Computed values

Within SOGGA, HNb2 in C222 is found to have a density of states within about 0.2 eV of the Fermi level of 0.592 states/eV per atom, a mean Fermi velocity of 5.000 10⁵ m/s, a shear modulus (Hill average) of 41.29 GPa, a Young's modulus (Hill average) of 115.6 GPa, a Drude plasma energy (mean over directions) of 6.238 eV and a resistivity times mean free path, ρλ (mean over directions) of 7.876 10⁻¹⁶ Ω m².
Zr3PdAl3Ge2 in P-62m was studied in PBEsol, where its bulk modulus equals 133 GPa.
Within MACE-MPA-0 (machine-learned potential), Ge2O7ScY in C2 (-1.6% equibiaxial strain in (001)) is found to have a lowest optical phonon at the zone centre (negative if imaginary) of 75.38 cm⁻¹.
SSbZr2 in R3m was studied in HSE06, where its calculated band gap equals 0.00 eV.